HfZrO4 in P21, W on Hf's site, an ordered alloy, with the pure elements as reservoirs by rev-vdW-DF2 with HSE06 band edges (remark: not checked against measurements) → formation energy with Fermi level in mid gap 5.02 eV, most stable charge with Fermi level in mid gap 2 e
fcc Ir(100) with a single Al adatom per supercell, 118 Å² surface cell by PBEsol + SOC + Boltzmann transport (remark: the same calculation in r2SCAN missed its lab check) → diffuseness 1 - p of electron scattering (share of drift momentum lost, 0 if specular) 0.400, added resistivity times thickness per surface of a thick film 3.07 μΩ cm nm, diffuse-scattering cross-section per defect 15.5 Å², rise in resistivity times thickness over the clean surface's, scaled to one defect per nm² 1.19 μΩ cm nm
cubic SiC in No. 216, in tension along [100], other stresses relaxed by r²SCAN → distance between the Si-C neighbours that the load stretches most (at 27.5% tensile strain) 2.052 Å, distance between the Si-C neighbours that the load stretches most (at 30% tensile strain) 2.074 Å, distance between the Si-C neighbours that the load stretches most (at 32.5% tensile strain) 2.096 Å, distance between the Si-C neighbours that the load stretches most (at 35% tensile strain) 2.115 Å, distance between the Si-C neighbours that the load stretches most (at 37.5% tensile strain) 2.136 Å, distance between the Si-C neighbours that the load stretches most (at 40% tensile strain) 2.151 Å
indium and niobium co-doped Hf₀.₅Zr₀.₅O₂, monoclinic P21/c polymorph, 12.5% and 12.5% of cation sites respectively, stress-free, one quasi-random Hf12Zr12In4Nb4O64 cell by DFT-LDA (remark: not checked against measurements) → energy relative to the polar Pca21 phase -32.0 meV per formula unit
InGaZnO₄ in a low-density amorphous state at 5.24 g/cm³, O atom (bonded to 1 In and 2 Ga at 1.85 to 2.20 Å), defect-free, quenched sample 1 by r2SCAN with semicore states (remark: such values missed their lab check; a learned potential made the glass) → quadrupole coupling C_Q of ¹⁷O 5.50 MHz
hexagonal La₂O₃ in No. 164, Hf substitutional on La, in its lowest form at each charge by r²SCAN (remark: not checked against measurements) → relaxation volume (charge -1, Fermi level at the valence band top) -2.7 Å³, relaxation volume (charge -1, Fermi level at the conduction band bottom) -3.0 Å³, slope of the formation energy with tensile biaxial strain in the (001) plane (charge -1, Fermi level at the valence band top) -19 meV/%, slope of the formation energy with tensile strain under uniaxial stress along [100] (charge -1, Fermi level at the valence band top, minimum over orientations) -63 meV/%, slope of the formation energy with tensile strain under uniaxial stress along [100] (charge -1, Fermi level at the valence band top, maximum over orientations) 27 meV/%
single Co adatom on Co(0001) with 1.5% in-plane biaxial compression by r2SCAN+rVV10 (remark: this method missed its lab check on metal adatoms) → adsorption energy from the free atom (negative if bound) -3.956 eV
hydroxylated β-Ga2O3(010), with 5.8 terminal OH and 5.8 bridging OH per nm², etch step *Ga + *OH + HF(g) → *Ga-F + H2O(g) (HF turning OH into H2O), 1.37 nm² cell by r2SCAN+rVV10 → highest occupied level of the slab (before the step, relative to vacuum) -6.92 eV, lowest unoccupied level of the slab (before the step, relative to vacuum) -3.52 eV, change in the cell's outward dipole (at the transition state, from the surface before the step) -0.19 e Å
Si on C's site near the interface of SiO2 on the polar faces of 4H-SiC, 3.8 Å into the 4H-SiC from interface 1, the Si face, (0001), of 4H-SiC against SiO2, at a site bonded to 4 Si by TASK (remark: one site in one model; the same calculation in HSE06 missed its lab check) → effective correlation energy U (charge +1) 0.44 eV
sinoite (Si₂N₂O), Cu substitutional on Si, charge -2, spin 1/2, about C1 symmetry, nucleus: Cu with 1 O at 1.85 Å and 3 N at 1.89 to 2.02 Å, part of the defect and with the most spin by r2SCAN on HSE06 geometries → net spin on the atom (in its Voronoi cell) 0.672 electrons
first transition state in the aqueous cleavage of the Si-C bond of Si(OSiH3)(OH)2-CH3 (a cluster model of a low-k organosilicate) by F⁻, 3 further explicit waters, etchant at 1 mol/L, associative path; at this point: Si-F forms by B3LYP-D4/C-PCM → Si-C distance (bond to the leaving group) 1.855 Å, magnitude of the imaginary frequency 148 cm-1, Si-F distance (forming bond) 2.282 Å, angle between the forming bond and the bond to the leaving group 84 degrees
bare (110) face of tungsten, reaction [C7H5O]* + Mo(CO)6 → [C7H5O]Mo(CO)5* + CO at a full inhibitor layer of benzaldehyde (bound by benzaldehyde → C7H5O* + ½ H2; 2.0 per nm²), 1.48 nm² cell, gas at 10 Pa by transition-state theory on r2SCAN+rVV10 (remark: not checked against measurements; with estimated vibrations) → log10 of the net rate per site in s⁻¹, ignoring competing reactions (150 °C) -11.6, log10 of the net rate per site in s⁻¹, ignoring competing reactions (250 °C) -9.9, log10 of the net rate per site in s⁻¹, ignoring competing reactions (350 °C) -8.7
Ru(0001) with 1 ML of H in fcc sites, F atom (bonded to Ru of the surface; F-surface Ru 2.01 Å) of reacted ClF3 (split into ClF2 (on Ru) and F (on Ru)), coverage 0.99 per nm² by PBEsol ΔSCF on r2SCAN+rVV10 geometries (remark: its lab check passed, but had no case like this; other products may be lower) → core-level F 1s binding energy (from the Fermi level, calibrated to one measured line) 682.15 eV
cristobalite-like GeSe₂ in No. 122, Cl substitutional on Se by HSE (remark: a further charge may be stable; this method missed its lab check) → highest stable charge 1 e, lowest stable charge -1 e
non-crystalline SiO₂ with 4.1 surface OH groups per square nanometer, reaction O-[C3H9Si]* + Ru(EtCp)(dmpd) → O-Ru(EtCp)* + [C3H9Si]dmpd (Ru(EtCp)(dmpd) = (2,4-dimethylpentadienyl)(ethylcyclopentadienyl)ruthenium) at a full inhibitor layer of (dimethylamino)trimethylsilane (bound by SiMe3(NMe2) + H* → SiC3H9* + C2H7N; 2.8 per nm²), 1.45 nm² cell, gas at 10 Pa by transition-state theory on rev-vdW-DF2//r2SCAN+rVV10 (remark: not checked against measurements; from a constrained structure, not a true saddle; one patch of a glass that a learned potential made; the final products' energy is unknown; the slab has a lower form; with estimated vibrations) → log10 of the net rate per site in s⁻¹, ignoring competing reactions (150 °C) -44.7, log10 of the net rate per site in s⁻¹, ignoring competing reactions (250 °C) -36.5, log10 of the net rate per site in s⁻¹, ignoring competing reactions (350 °C) -30.9
reaction W(C6H6)* → W(cyclo[CCHCHCHCHCH])* + H* on Si-terminated tetragonal WSi2(112) by rev-vdW-DF2 → C-H distance in the transition state (breaking bond) 1.82 Å, magnitude of the transition state's imaginary frequency (rigid slab) 771 cm-1, net Bader charge on the adsorbate in the transition state -0.27 e, zero-point correction to the forward barrier -0.20 eV
β-Si₃N₄, Mg substitutional on Si, charge -2, no free-carrier scattering, averaged over directions by PBEsol (partly with r2SCAN force constants) + T-matrix and Boltzmann transport (remark: the same calculation in r2SCAN missed its lab check on dopants that give free carriers; the defect's scattering is probably a little low; this method makes the pure crystal's conductivity far too high; a defect's relative effect may be much too large) → threshold defect concentration (lowering the lattice thermal conductivity at 300 K by 10%) 7.6e+18 cm⁻³, threshold defect concentration (lowering the lattice thermal conductivity at 300 K by 50%) 1.2e+20 cm⁻³
OH adsorbed on F-precovered Mo(110) with 10.7 F atoms per nm², 1.12 nm² cell by rev-vdW-DF2 (remark: the layer has a lower arrangement that the search missed) → net Bader charge on the adsorbate -0.55 e, work function change on adsorption -0.28 eV, highest harmonic wavenumber of the adsorbate 3580 cm-1
gaseous RuH2F2, name: difluorodihydridoruthenium by binary-encounter-Bethe (BEB) theory on Hartree-Fock orbitals with an ωB97M-V threshold (remark: not checked against measurements; Hartree-Fock's electronic state may differ from DFT's) → electron-impact ionization rate coefficient (Maxwellian electrons, kT = 2 eV) 4.1e-17 m³/s, electron-impact ionization rate coefficient (Maxwellian electrons, kT = 3 eV) 5.1e-16 m³/s, electron-impact ionization rate coefficient (Maxwellian electrons, kT = 5 eV) 4.8e-15 m³/s, electron-impact ionization rate coefficient (Maxwellian electrons, kT = 10 eV) 3.4e-14 m³/s
zinc-blende InP, vacancy–O complex (V_In–O_P), in its lowest form at each charge by HSE → change in formation energy at a hydrostatic volume change of -1.5% (charge -1, Fermi level at the valence band top) -192 meV, change in formation energy at a hydrostatic volume change of +1.5% (charge -1, Fermi level at the valence band top) 164 meV, change in formation energy at -2% biaxial strain in the (001) plane in the most favourable orientation (charge -1, Fermi level at the valence band top) -386 meV, change in formation energy at +2% biaxial strain in the (001) plane in the most favourable orientation (charge -1, Fermi level at the valence band top) 17 meV, change in formation energy at -1% strain under uniaxial stress along [110] in the most favourable orientation (charge -1, Fermi level at the valence band top) -157 meV, change in formation energy at +1% strain under uniaxial stress along [110] in the most favourable orientation (charge -1, Fermi level at the valence band top) -16 meV
In,Ta co-doped antipolar orthorhombic Pbca Hf₀.₅Zr₀.₅O₂ with 6.25% In and 6.25% Ta on the cation sites, stress-free, one quasi-random Hf14Zr14In2Ta2O64 cell by r2SCAN+rVV10 → effective coordination number of In 6.8, mean bond length of In 2.204 Å, effective coordination number of Hf 6.8, mean bond length of Hf 2.134 Å, effective coordination number of Zr 6.8, mean bond length of Zr 2.146 Å
gas-phase ion-pair formation e⁻ + GaH3(OMe2) → GaH2(OMe2)⁺ + H⁻ + e⁻ by r2SCAN-D4//ωB97X-D3(BJ) (remark: not checked against measurements) → thermochemical threshold energy at 0 K 8.34 eV
SiH adlayer on the Si-terminated MoSi₂(112) surface (tetragonal phase), 1.24 nm² cell by RPBE//rev-vdW-DF2 (remark: not checked against measurements; the surface itself rearranges) → mean formation energy per adsorbate (13.7 per nm², against SiH4(g) and H2(g)) 0.30 eV
complex of one H₂S molecule with a free-standing hexagonal BN monolayer whose pore (one missing six-atom ring) is lined by 6 H atoms, one per rim atom by transition-state theory on RPBE-D3(0) on r2SCAN+rVV10 geometries (remark: not checked against measurements; rough, by a factor of ten or more; no tunnelling) → log10 of the rate of crossing the barrier through the sheet in s⁻¹ (per opening, from the gas at 1 bar, 25 °C) -26.9, log10 of the rate of crossing the barrier through the sheet in s⁻¹ (per opening, from the gas at 1 bar, 400 °C) -9.4
silver substituted on the Al sublattice at the symmetric (101)[010] tilt grain boundary in θ-CuAl₂, 4.34 solute atoms per nm² by r²SCAN (remark: a lower structure of the clean boundary exists) → shortest Ag-Cu distance 2.57 Å, shortest Ag-Al distance 2.82 Å, Bader charge of the Ag solute -0.49 e, expansion normal to the boundary, relative to the clean one 0.10 Å
Al/Zr-terminated D023 Al3Zr(110) with a flat, clean surface, primitive surface cell by r²SCAN (remark: not checked against measurements) → fraction of electrons reflected into another band 0.26
dissociative electron capture by gaseous TeOF₄ to give TeOF₃ + F⁻ by PBE0-D3(BJ)//ωB97X-D3(BJ) (remark: not checked against measurements) → thermochemical threshold energy at 0 K -0.27 eV
HfO₂:Mg (3.12 cat%) in the monoclinic P21/c phase with compensating V_O on 1.56% of sites, clamped to the polar phase's (111) plane at +2% biaxial strain, in its own lowest orientation, one quasi-random Hf31MgO63 cell by r2SCAN+rVV10 (remark: not checked against measurements) → energy relative to the polar Pca21 film -13.6 meV per formula unit
H₂O on pristine TiN(111) with an outermost Ti layer, coverage 1.08 per nm², intact by rev-vdW-DF2 (remark: at best metastable, as a reacted form is lower in r2SCAN+rVV10) → shortest bond from adsorbate O to surface Ti 2.20 Å
reaction of NH₂OH, via its O atom, with the SiO₂ cluster model Si(OH)₂F-OSiH₃ that breaks the Si–O bond in aqueous solution, 3 further explicit waters, etchant at 1 mol/L, associative path by ωB97M-V/SMD//B3LYP-D4 (remark: this method missed its lab check; the change with temperature is unreliable) → Gibbs energy barrier at 80 °C (largest rise from the reactants or any minimum reached first) 84.0 kJ/mol, log10 of the Eyring rate per bond in s⁻¹ (80 °C, 1 mol/L of etchant) 0.4
reaction Cu(cyclo[CCHCHCHCH])(P(CH3)3)* → Cu(P(CH3)3)* + cyclo[CCHCHCHCH]* on Cu(111) by RPBE//rev-vdW-DF2 (remark: the top lies below the separated reactants or products) → activation barrier from the adsorbed reactant 0.47 eV
gaseous SiHF2I, name: difluoroiodosilane by ωB97M-V without VV10//ωB97X-D3(BJ) → dipole moment 1.20 D